formula	case	theory	remark	result
Σ3 (111)[1-10] symmetric tilt CSL boundary in CsCl-type RuAl with Ru substituted by Sn	one solute atom per 0.62 nm²	RPBE	not checked against measurements	E_seg at the most stable segregation site, relative to a substitutional site in bulk RuAl (negative if bound) -0.11 eV
Si substituting for Ru at the coincidence interface of RuAl(110) with N-terminated TiN(111)	substituting on the most compressed Ru site, one solute atom per 1.64 nm², matched at 13:21 surface cells, rotated by 11.3°, TiN strained by 1.7% and -1.2%	r2SCAN	not checked against measurements; an idealized interface, with no sites tried inside the TiN	impurity segregation energy with respect to a substitutional lattice site in bulk RuAl (negative if bound) -0.19 eV
W_Ru at the RuAl(110)/α-quartz SiO2(0001) coincidence interface with O-terminated SiO2	substituting on the most compressed Ru site, one solute atom per 1.26 nm², matched at 10:6 surface cells, rotated by 0°, SiO2 strained by 1.1% and -1%	r2SCAN	not checked against measurements; an idealized interface, with no sites tried inside the SiO2; the partner has distorted; may not be fully relaxed; the host has moments that may be an artifact; the interface was relaxed in a higher electronic state	impurity segregation energy with respect to a substitutional lattice site in bulk RuAl (negative if bound) -0.28 eV